When tetragonal Ni3Fe2 (I4/mmm) is calculated with PBEsol, the near-Fermi-level density of states (DOS, window half-width ≈ 0.2 eV) is 1.005 states/eV per atom, the spin polarization near the Fermi level is -68.99 % and the maximum local spin moment is 2.876 Bohr magnetons. We ran r2SCAN on tetragonal GeBiGaSe4 (I-4m2) and found that its near-Fermi-level density of states (DOS, window half-width ≈ 0.2 eV) is 0.130 states/eV per atom. When rhombohedral silicon carbide (R-3m) is calculated with GFN1-xTB (tight binding), the near-Fermi-level density of states (DOS, window half-width ≈ 0.2 eV) is 0.139 states/eV per atom. We ran r²SCAN+D3(BJ) on tetragonal SnCuO2 (P4mm) (at 2 GPa) and found that its near-Fermi-level density of states (DOS, window half-width ≈ 0.2 eV) is 0.387 states/eV per atom and its avg. Fermi velocity v_F is 3.815 10⁵ m/s. When rhombohedral FeMnO3 (R3c) (at 6 GPa) is calculated with PBEsol (remark: doubtful), the near-Fermi-level density of states (DOS, window half-width ≈ 0.2 eV) is 0.264 states/eV per atom and the spin polarization near the Fermi level is -95.80 %. We ran PBEsol on TiTaCo6 (P4/mmm) (-2% uniaxial strain along [100]) and found that its near-Fermi-level density of states (DOS, window half-width ≈ 0.2 eV) is 1.124 states/eV per atom, its strain energy per atom is 3.569 meV/atom and its stress along the uniaxial loading direction (positive for tension) is -4.890 GPa. We ran PBEsol on orthorhombic NbTaP2 (Pmm2) (-3% (001) biaxial strain) (remark: doubtful) and found that its near-Fermi-level density of states (DOS, window half-width ≈ 0.2 eV) is 0.128 states/eV per atom. When tetragonal AlRuLa2O6 (P4/mmm) is calculated with RPBE, the near-Fermi-level density of states (DOS, window half-width ≈ 0.2 eV) is 0.281 states/eV per atom, the spin polarization near the Fermi level is -28.92 % and the maximum local spin moment is 0.550 Bohr magnetons. When hexagonal tungsten mononitride (P63/mmc) is calculated with r2SCAN, the near-Fermi-level density of states (DOS, window half-width ≈ 0.2 eV) is 0.389 states/eV per atom and the avg. Fermi velocity v_F is 8.295 10⁵ m/s. When hexagonal molybdenum phosphide (P63/mmc) is calculated with PBE, the near-Fermi-level density of states (DOS, window half-width ≈ 0.2 eV) is 0.449 states/eV per atom and the avg. Fermi velocity v_F is 5.751 10⁵ m/s. We ran PBE on tetragonal Ni4Mn (I4/mmm) and found that its near-Fermi-level density of states (DOS, window half-width ≈ 0.2 eV) is 1.412 states/eV per atom, its spin polarization near the Fermi level is -55.24 % and its maximum local spin moment is 3.149 Bohr magnetons. Experimentally, Ni0.8Mn0.2 (alloy) has an ordered moment of 0.98 μB (for Mn, 96 K, in 20 kOe field, neutron diffuse scattering). When WCrP2I2 (P-6m2) (on the lattice of WMoP2I2) is calculated with PBE (remark: doubtful), the near-Fermi-level density of states (DOS, window half-width ≈ 0.2 eV) is 0.687 states/eV per atom. When hexagonal VAlTe4 (P-6m2) (constrained to the GaVTe4 lattice) is calculated with PBE+D3(BJ), the near-Fermi-level density of states (DOS, window half-width ≈ 0.2 eV) is 0.671 states/eV per atom, the spin polarization near the Fermi level is -31.64 % and the maximum local spin moment is 0.929 Bohr magnetons. We ran LDA on an ultrathin sheet of TiCoO2Br2 (uniaxially strained in-plane by -2%, normal to a shortest lattice vector) (remark: doubtful) and found that its near-Fermi-level density of states (DOS, window half-width ≈ 0.2 eV) is 0.506 states/eV per atom and its spin polarization near the Fermi level is -94.23 %. When ZrTiSe4 (I-4m2) (+3% uniaxial strain along [100], other dimensions held) is calculated with PBE (remark: doubtful), the near-Fermi-level density of states (DOS, window half-width ≈ 0.2 eV) is 0.205 states/eV per atom. We ran LDA on cubic Cd3ScC (Pm-3m) (constrained to the ScAg3C lattice) (remark: doubtful) and found that its near-Fermi-level density of states (DOS, window half-width ≈ 0.2 eV) is 0.368 states/eV per atom and its elastic tensor component C11 is 278.3 GPa. When tetragonal MgLaSi (I41md) is calculated with PBE, the near-Fermi-level density of states (DOS, window half-width ≈ 0.2 eV) is 0.728 states/eV per atom. We ran PBEsol on orthorhombic TiZrSi2 (Pmc21) (under uniaxial strain of +1% in the [001] direction) and found that its near-Fermi-level density of states (DOS, window half-width ≈ 0.2 eV) is 0.303 states/eV per atom, its strain energy per atom is 0.857 meV/atom and its stress along the uniaxial loading direction (positive for tension) is 1.694 GPa. When an ultrathin sheet of NbTaPdS6 (biaxial strain ε_∥ = +3%) is calculated with AM05, the near-Fermi-level density of states (DOS, window half-width ≈ 0.2 eV) is 0.136 states/eV per atom. We ran LDA on hexagonal MgLi7 (P-6m2) (+0.8% (0001) biaxial strain) and found that its near-Fermi-level density of states (DOS, window half-width ≈ 0.2 eV) is 0.488 states/eV per atom. When orthorhombic BiSb3Se2Te4 (Imm2) (at 0.5 GPa) is calculated with r2SCAN, the near-Fermi-level density of states (DOS, window half-width ≈ 0.2 eV) is 0.547 states/eV per atom. When SrCaFeNbO6 (F-43m) is calculated with PBE (remark: doubtful), the near-Fermi-level density of states (DOS, window half-width ≈ 0.2 eV) is 0.499 states/eV per atom and the spin polarization near the Fermi level is -32.25 %. When hexagonal AgCo (P63/mmc) is calculated with r2SCAN, the near-Fermi-level density of states (DOS, window half-width ≈ 0.2 eV) is 0.480 states/eV per atom, the avg. Fermi velocity v_F is 5.843 10⁵ m/s, the spin polarization near the Fermi level is -44.81 % and the maximum local spin moment is 2.018 Bohr magnetons. We ran RPBE on SrZrSe3 (P63/mmc) (remark: doubtful) and found that its near-Fermi-level density of states (DOS, window half-width ≈ 0.2 eV) is 0.182 states/eV per atom.